Calculated properties

## La2FeAlO6 in C2/m, No. 12
r2SCAN results
remark: not the ground state
largest spin moment on one atom: 4.043 μB

## CuB2C8N8 in C2/m, sheet, 2 layers
HSEsol results
largest spin moment on one atom: 0.798 μB

## CsCaMnCl6(100) in C2, No. 5, film thickness 10.4 Å
LDA results
largest spin moment on one atom: 3.715 μB

## USi in Pnma, (010) surface, 3.5 Å film
PBEsol results
remark: doubtful
largest spin moment on one atom: 2.353 μB

## PuCl3 (plutonium trichloride) in P6_3/m, No. 176
PBEsol results
largest spin moment on one atom: 4.740 μB

## CuTiO3 in P-1
N12 results
largest spin moment on one atom: 0.495 μB

## Ba4Ca2FeRuSe12 in C2/m, No. 12
PBEsol results
largest spin moment on one atom: 2.940 μB

## Cs2NaCrF6(110) in Fm-3m, No. 225, film thickness 12.2 Å
r²SCAN+rVV10 results
largest spin moment on one atom: 2.551 μB

## GdVO4 (gadolinium vanadate) in I4_1/amd, No. 141, (100) surface plane, film thickness 3.6 Å
r2SCAN results
largest spin moment on one atom: 6.919 μB

## Cs2MgMnCl6 in I4/mmm
mBEEF results
largest spin moment on one atom: 4.587 μB

## Ni2PtF8(110) in C2/m, No. 12, film thickness 10.8 Å
r2SCAN results
remark: not the ground state
largest spin moment on one atom: 1.743 μB

## NiSiO3 (nickel metasilicate) in C2/c, No. 15, (001) surface plane, film thickness 9.7 Å
BEEF-vdW results
largest spin moment on one atom: 1.620 μB

## Rb2Co2NiS4(110) in Fmmm, No. 69, film thickness 9.8 Å
PBEsol results
largest spin moment on one atom: 1.450 μB

## RbCrI3(100) in C2/m, No. 12, film thickness 6.8 Å
HSE12 results
largest spin moment on one atom: 3.840 μB

## CsUCuS3 in Cmcm, No. 63
HSE06 results
largest spin moment on one atom: 1.868 μB

## Ba2RuO2Se2(010) in C2/m, No. 12, film thickness 8.0 Å
PBEsol results
largest spin moment on one atom: 1.134 μB